Computed values

tetragonal CoFe2Mn [P4mm] was studied in PET-OMat-S (machine-learned potential), where its frequency of the lowest Γ-point optical mode (negative values denote imaginary frequencies) equals 196.7 cm⁻¹.
orthorhombic Ni2CoFeB2 [Fmm2] was studied in SevenNet-0 (machine-learned potential), where its frequency of the lowest Γ-point optical mode (negative values denote imaginary frequencies) equals -240.4 cm⁻¹.
Au2CuSn3 [P-3m1] was studied in PET-MAD-S 1.6 (machine-learned potential), where its frequency of the lowest Γ-point optical mode (negative values denote imaginary frequencies) equals 27.29 cm⁻¹.
monoclinic In4P3As [Cm] was studied in PET-MAD-S 1.6 (machine-learned potential), where its frequency of the lowest Γ-point optical mode (negative values denote imaginary frequencies) equals 51.88 cm⁻¹.